With GFN1-xTB (tight binding), we obtain for CoNiSi4 (#166) (ε_[0001] = +1.5%, uniaxial) a mean atomic volume of 14.3 Å3/atom.

With DFT (PBEsol), we obtain for TaNbAs2 (Pm) a mean atomic volume of 19.6 Å3/atom.

With PBEsol+D3(BJ), we obtain for ordered Cd0.2Zn0.8S0.8Te0.2 (#160) a mean atomic volume of 21.5 Å3/atom.

Calculations on In3Ga3As5Sb (#8) with PET-MAD-S 1.6 (machine-learned potential) yield a mean atomic volume of 26.5 Å3/atom.

Calculations on NaLaZr2O6 (#121) (biaxially strained by +1% in the (001) plane) with DFT (PBE) yield a mean atomic volume of 13.9 Å3/atom.

Calculations on In6AlBN8 (#111) with MACE-MPA-0 (machine-learned potential) yield a mean atomic volume of 13.5 Å3/atom.

With EAM (force field), we obtain for L12 Au3Ni a mean atomic volume of 15.6 Å3/atom.

Calculations on W4NbC5 (I4/mmm) with PET-OMat-S (machine-learned potential) yield a mean atomic volume of 10.7 Å3/atom.